At the r2SCAN+rVV10, with independent particles level, Co3InSn2 [P6/mmm] (gap: HSE06, wavelength: 193, period: 100, width: 30, height: 150) shows a film refractive index at 193 nm of 1.41 and an imaginary refractive index k of the film at 193 nm of 2.43.

At the HSE06+D3 level, K4BeAs2 [R-3m] shows a theoretical min. direct gap of 1.81 eV, a theoretical Eg (with SOC) of 1.73 eV, a density of 2.34 g/cc and a decomposition energy (negative if stable) of -17 meV/atom.

At the r²SCAN level, CuAu-I InAlAs2 shows an average sound velocity vm of 3.03 km s⁻¹, a longitudinal sound velocity along the fastest direction of 5.21 km s⁻¹, a min. single-crystal sound speed (all directions) of 2.24 km s⁻¹, a polycrystalline acoustic impedance of 23.3 MRayl and a Cahill minimum thermal conductivity κ_min at 300 K of 0.62 W/m-K.

According to r²SCAN, the (31-2) surface of Sc3Zr2N4 [C2/m] has an electron work function of 2.8 eV.

At the strained cells' stresses (r2SCAN+rVV10) level, SrSnBr4 [C2/m] shows a longitudinal elastic constant supplied to AMSET of 25 GPa.

At the r²SCAN level, Ba2Sc2O5 [Ima2] shows a density of 5.03 g/cc, a decomposition energy (negative if stable) of 33 meV/atom and a cohesive energy of 6.32 eV atom⁻¹.

At the Boltzmann equation in r2SCAN level, pabstite (BaSnSi3O9) shows a relative coherence contribution to the lattice thermal conductivity at 300 K (BTE, r2SCAN) of 10.00 %, a κL,max/κL,min at 300 K (r2SCAN, BTE) of 1.56, a κ_lat along the lowest-conductivity axis (T = 300 K, BTE, r²SCAN) of 2.87 W/m-K, a mode-averaged phonon linewidth normalized by frequency at 300 K with the r2SCAN meta-GGA of 1.7 % and a κl,avg (300 K, phonon BTE, r2SCAN) of 3.41 W/m-K.

According to r²SCAN, Sc3Ni2Si3 [Cmcm] has a Drude plasma frequency calculated with r2SCAN of 2.62 eV, a r2SCAN resistivity of a square wire of width 8 nm at 300 K of 55.2 μΩ·cm, a phonon-limited electrical resistivity at 77 K from the Ziman formula of 4.98 μΩ·cm, a τ_Drude (300 K, r2SCAN) of 17.1 fs, a temperature coefficient of resistivity (TCR) due to electron-phonon scattering at 300 K, calculated with r2SCAN of 0.382 % per K and a ρ_max/ρ_min over crystal directions in r2SCAN of 1.95.

According to r²SCAN, LuCu4In [F-43m] has a net magnetization of 0.0 Bohr magnetons per atom.

According to Boltzmann equation in r2SCAN, with Te's mass set to 209, Ge(TeO3)2 [P21/c] (temperature: 300, mass of: Te, mass: 209.0) has a relative coherence contribution to the lattice thermal conductivity at 300 K (BTE, r2SCAN, one element's mass changed) of 2.61 %, a Γ_4ph/Γ_total of heat-carrying phonons at 300 K (r2SCAN, BTE, mass of one element changed) of 8.0 %, a κ-weighted median phonon MFP at 300 K with mass substitution on one element (Boltzmann transport, r2SCAN meta-GGA) of 59.6 nm, a BTE-calculated LTC along the a axis at 300 K using r2SCAN with one element assigned a different mass of 10.74 W/m-K, a κl,b (300 K, BTE, r2SCAN, mass substitution on one element) of 4.08 W/m-K and a κL along c at 300 K (r2SCAN BTE, mass of one atomic species changed) of 6.80 W/m-K.

At the r²SCAN level, the (01-11) facet of Y2Zn15Ga2 [R-3m] shows a surface energy of 1.1 J/m2.

According to derived from displacements and Berry phases for the dielectric response (r2SCAN+U), Ca4FeAl5Si6O24(OH)2 [Pm] has an average frequency ω_avg of the polar lattice vibrations of 118 cm⁻¹.